[hybrid DFT (HSE06)] BaSrCuAsO (Cm) (remark: doubtful: a label or description may not fit the structure that was computed): ΔE relative to the Pm ordered structure (57% unlike pairs) = 4.243 meV atom⁻¹
[MS-PBEl] KCdFBrCl (Cm) (remark: doubtful: it includes the strain energy of another functional's geometry): ΔE relative to the Pm ordered structure (57% unlike pairs) = 2.443 meV atom⁻¹